First-principles data

According to HSE06, N_O in amorphous In-Ga oxide (In:Ga = 3:1) (at an O site originally bonded to Ga at 1.95 Å, In at 2.14 Å, In at 2.26 Å, In at 2.45 Å, Fermi level at the conduction band minimum, against ½N2 and ½O2) (remark: a learned potential made the glass; not checked against measurements, and a related check on crystals missed; a single hole may be bound too weakly; one site in one model) has a defect formation energy, q = 0 of 5.02 eV. At the r²SCAN level, an O atom (bonded to 1 In, 1 Ga and 1 Zn at 1.82 to 2.09 Å) in amorphous phase of InGaZnO4 (3 K/ps quench) (defect-free, quenched sample 5) (remark: such values missed their lab check; a learned potential made the glass) shows a ¹⁷O quadrupole coupling constant (C_Q) of 5.73 MHz and a quadrupole asymmetry parameter η of 0.55. At the r²SCAN+rVV10 level, a free-standing (01-11) film of 6 cation layers cut from hexagonal (P-3m1) La2O3 (indexed on a 3.9 × 3.9 × 6.1 Å cell, 2×1 cell, with 5 H2O taken up on each face per 55 Å² cell) (remark: not checked against measurements; sensitive to the arrangement of H; the k-mesh can miss a band edge) shows an ionization energy averaged over both surfaces of 5.84 eV, an electron affinity χ (two-surface average) of 1.66 eV and a theoretical band gap E_g (counting any surface states) of 4.18 eV. At the HSE06 ΔSCF on r²SCAN+rVV10 geometries level, an O atom (in C3H9HfO3; bonded to C and Hf) of the adsorbed product of the step O-H* + Hf(OMe)4 → O-Hf(OMe)3* + MeOH on monoclinic HfO2(-111) hydroxylated to 2.3 bridged and 2.3 terminal OH groups/nm² (coverage 0.76 per nm²) (remark: its lab check passed, but had no case like this; the product may have lower forms) shows an O 1s core-electron binding energy (CEBE) from the adsorbate-free substrate's vacuum level on a scale anchored to one measured line of 536.76 eV and a ΔE_B(O 1s) relative to the substrate line of 1.57 eV. At the optB88-vdW//r²SCAN+rVV10 level, the reaction C3H9Si* + H2 → C3H10Si + H* at a full inhibitor layer of (dimethylamino)trimethylsilane (bound by SiMe3(NMe2) + H* → SiC3H9* + C2H7N; 2.7 per nm²) on amorphous WO3 with an OH density of 4.1 nm⁻², as a model of native W oxide (1.46 nm² cell) (remark: r2SCAN+rVV10 missed its lab check on layers' densities and losses; a higher saddle may lie on the way; one patch of a glass that a learned potential made) shows an energy barrier with respect to the adsorbed state of 2.29 eV and a transition-state energy relative to the separated reactants of 2.18 eV. According to r²SCAN+rVV10//rev-vdW-DF2, TaBr4 adsorbed on N-terminated ε-TaN(10-11) (remark: the same calculation in rev-vdW-DF2 missed its lab check; some starts fell apart, so it may be short-lived) has an adsorbate binding energy (negative = attractive) of -5.73 eV and a formation energy w.r.t. Ta(s) + HBr(g) + H2(g) of -8.38 eV. According to r²SCAN+rVV10//rev-vdW-DF2, the reaction SiH3Br* → SiH2Br* + H* on Mo(111) (remark: not checked against measurements) has a ΔE_r (each adsorbed species calculated separately) of -0.79 eV. At the r²SCAN+rVV10 on rev-vdW-DF2 geometries level, an ordered monolayer of the thiol C4H10S (R-SH → RS* + H*, R = butyl, H* on a surface anion) on bare rutile TiO2(110) (remark: not checked against measurements; sensitive to the slab's thickness; a small difference, which magnifies errors; at one density or more, not every molecule is bonded to the surface; at one density or more, protons moved, so the layer isn't quite the equation's product) shows a grafting energy per additional molecule between grafting densities of 3.49 and 5.23 nm⁻² (negative = favourable) of -0.2 eV. According to r²SCAN-D4//ωB97X-D3(BJ), the gas-phase dissociative ionization e⁻ + Mg(OH)(OiPr) → Mg(OiPr)⁺ (rearranged) + OH + 2 e⁻ (remark: not checked against measurements) has a thermochemical onset at 0 K of 11.56 eV. According to transition-state theory on optB88-vdW//r²SCAN+rVV10 (no better than guessing on published processes), the initial uptake of TiBr4 after the inhibitor (dimethylamino)trimethylsilane (100 Pa; a full layer wherever it stays) on clean Cu(111) vs. SiOCH modelled as methylated a-SiO2 with 2.8 Si-CH3/nm² and 1.4 OH/nm² (precursor at 10 Pa) (remark: r2SCAN+rVV10 missed its lab check on sticking probabilities; first steps on ideal surfaces, not a film's selectivity; one patch of a glass that a learned potential made; the limits are for a further step that takes 1 s or no time; the slab may have a lower form; this approach missed its lab check on selectivity; uptake on Cu(111) is rough) has a minimum log10 ratio of the uptake rate on Cu(111) to that on SiOCH at 250 °C of 2.9, a minimum log10 ratio of the uptake rate on Cu(111) to that on SiOCH at 400 °C of -0.5, a minimum log10 ratio of the uptake rate on Cu(111) to that on SiOCH at 550 °C of -2.6, an upper limit of the log10 uptake-rate ratio Cu(111)/SiOCH at 250 °C of 7.0, an upper limit of the log10 uptake-rate ratio Cu(111)/SiOCH at 400 °C of 6.3 and an upper limit of the log10 uptake-rate ratio Cu(111)/SiOCH at 550 °C of 5.8. According to r²SCAN with semicore states, an O atom (bonded to 4 In at 2.09 to 2.19 Å) in non-crystalline In–Ga–Zn oxide with [In]:[Ga]:[Zn] = 3:1:2 (defect-free, quenched sample 4) (remark: such values missed their lab check; a learned potential made the glass) has a ¹⁷O quadrupole coupling constant (C_Q) of 2.26 MHz. At the r²SCAN level, a Ga atom (neighbours O at 1.86, 1.95, 2.00, 2.05, 2.08 and 2.10 Å; nearest metal Zn at 2.82 Å; 4.76 Å from the defect) at an O vacancy (charge +1; the missing O was bonded to 1 In and 2 Ga; nearest metals Ga at 1.8 Å, Ga at 2.0 Å, In at 3.1 Å, Ga at 3.2 Å and Zn at 3.3 Å) in non-crystalline In–Ga–Zn oxide with [In]:[Ga]:[Zn] = 1:4:1 (remark: a learned potential made the glass; this form is never the stable one in HSE06) shows a s-orbital spin population in the atom's PAW sphere of 0.004 electrons, a p-electron spin moment of the atom within its PAW sphere of 0.003 electrons and a local d spin magnetization in the PAW sphere of 0.001 electrons. At the harmonic transition-state theory on RPBE//rev-vdW-DF2 level, the reaction Rh(cyclo[CCHCHCHCH])(CH2CHCHCH2)* → Rh(CH2CHCHCH2)* + cyclo[CCHCHCHCH]* on Rh(211) (remark: no saddle, and the path may rise further) shows a lg(k_fwd/s⁻¹) at 200 °C of 7.7, a lg(k_fwd/s⁻¹) at 300 °C of 8.6, a lg(k_fwd/s⁻¹) at 400 °C of 9.2 and a log10(k_rev/s⁻¹) at 300 °C, per site at unit coverages of 8.3. According to optB88-vdW//r²SCAN+rVV10, the reaction Ru(EtCp)(NC4H4) → C11H12NRu* + H* (by C-H scission; Ru(EtCp)(NC4H4) = (ethylcyclopentadienyl)(pyrrolyl)ruthenium) at a full inhibitor layer of aniline (bound by aniline → C6H6N* + ½ H2; 1.9 per nm²) on clean Ru(0001) surface (1.57 nm² cell) (remark: not checked against measurements; a spectator ligand has slipped on or left its metal; no path to this product was searched; the inhibitors move aside, over an unknown barrier) has an E(adsorbed products) − E(separated reactants) of -1.52 eV. According to r²SCAN+rVV10, a neutral C atom on P's site in clean GaP(001)-(2×4) with surface heterodimers (2.36 nm² cell) (remark: this method missed its lab check) has a segregation energy from the seventh atomic layer to the third atomic layer (negative if favourable) of 0.02 eV and a segregation energy from the seventh atomic layer to the fifth atomic layer (negative if favourable) of -0.08 eV. According to r²SCAN, antiperovskite La3AlN (space group Pm-3m) (r2SCAN structure) (remark: without dispersion, so weakly bound layers or chains may lie too far apart) has a resistivity–mean free path product, constant-λ approximation of 22.6 ×10⁻¹⁶ Ω m². According to TASK on r²SCAN geometries, 3C-SiC (space group F-43m) doped with 1.8×10²¹ cm⁻³ N occupying 3.7% of the Si sites (periodic array of neutral dopants, at the undoped r2SCAN lattice, site symmetry 3m, no spin-orbit coupling) (remark: not checked against measurements; the valence band edge is ill-defined) has an energy of the lowest minority-spin VBM-derived level relative to the undoped VBM of -0.424 eV, a minority-spin spectral weight of the lowest level of the split valence band edge of 13 %, a doping-induced shift of the second-lowest level of the split valence band edge (minority spin) of 0.004 eV, a 2nd-lowest E_v sublevel spectral weight (minority spin) of 64 %, a shift on doping of the third-lowest level into which the valence band edge splits (minority spin) of 0.740 eV and a spectral weight of the third-lowest level into which the valence band edge splits (minority spin) of 18 %. At the ωB97M-V/SMD//B3LYP-D4 with no outer waters level, the C6H10NO6⁺ cation in water (singlet, protonated at amine N and carboxyl O ×3; ligand, in any protonation state: nitrilotriacetate) shows an IAO charge on the most negative donor atom of -0.57 e and a highest IAO charge on any H atom of 0.442 e. According to HSE06, a Cl interstitial in ordered Sc0.125Al0.875N (space group Cm) (an ordered alloy) (remark: a lower state may be missing; not converged with the cell's size; a charge may not be stable; the host's gap may be too narrow; this method missed its lab check) has a (0/+) defect level above the top of the valence band of 2.30 eV and a (0/+) defect level below the bottom of the conduction band of 3.08 eV. According to rev-vdW-DF2, atomic H on the Si-terminated C54-TiSi2(111) surface (axes a < b < c, 1.5 H atoms/nm², most stable site) (remark: the clean surface is partly reconstructed) has a vertical position of H above the clean surface's outermost atoms of 0.55 Å, a distance between H and the closest Si atom of 1.64 Å, a distance between H and the closest Ti atom of 1.93 Å and a Bader net atomic charge Q(H) of -0.58 e. At the PBEsol ΔSCF on r²SCAN+rVV10 geometries level, an S atom (in SH; bonded to H, and to Si of the surface; donating an H bond to N) of reacted H2S (split into SH (on Si) and H (on N)) on adsorbate-free β-Si3N4(0001) (coverage 0.67 per nm²) (remark: its lab check passed, but had no case like this; the surface is metastable, as it has a lower form; other products may be lower) shows a S 2p3/2 core-electron binding energy (CEBE) from the adsorbate-free substrate's vacuum level on a scale anchored to one measured line of 167.41 eV. At the HSE06 (partly with r²SCAN force constants) + T-matrix and Boltzmann transport level, H on As's site in zinc-blende GaAs (space group F-43m) (neutral, H relaxed off the site, like an interstitial beside a vacancy) (remark: the same calculation in r2SCAN missed its lab check; from a small supercell, whose images affect the defect strongly; rough, as an atom is too loosely held to be harmonic) shows a lattice thermal conductivity at 300 K for a defect concentration of 1 × 10¹⁷ cm⁻³ of 45.9 W/m-K, a k_L (300 K, defect conc. 1e18 cm⁻³) of 43.4 W/m-K, a phonon contribution to the thermal conductivity at 300 K with 1 × 10¹⁹ defects per cm³ of 31.7 W/m-K, a lattice thermal conductivity κ_L (300 K, 1e20 defects/cm³) of 13.5 W/m-K and a phonon thermal conductivity at 300 K and a defect density of 1 × 10²¹ cm⁻³ of 4.03 W/m-K. At the HSE06 on r²SCAN geometries level, an extra Mo atom in phosphosilicate glass with one P to eight Si (Fermi level at mid-gap) (remark: not checked against measurements; the glass is a bond-switching model; no lower charge was tried) shows a lowest-energy charge state of 0.00 e. At the RPBE//rev-vdW-DF2 level, an adlayer of Al(CH3) on Al/Sc-terminated Al3Sc(111) (1.16 nm² cell) (remark: not checked against measurements) shows an average formation energy per adsorbed species at 0.9 per square nanometre, referred to solid aluminum and the gases CH4 and H2 of 0.28 eV, an average formation energy per adsorbed species at 3.4 per square nanometre, referred to solid aluminum and the gases CH4 and H2 of 0.33 eV, an average formation energy per adsorbed species at 5.2 per square nanometre, referred to solid aluminum and the gases CH4 and H2 of 0.47 eV, an average formation energy per adsorbed species at 6.9 per square nanometre, referred to solid aluminum and the gases CH4 and H2 of 0.51 eV, an average formation energy per adsorbed species at 8.6 per square nanometre, referred to solid aluminum and the gases CH4 and H2 of 0.71 eV and an average formation energy per adsorbed species at 10.3 per square nanometre, referred to solid aluminum and the gases CH4 and H2 of 0.91 eV.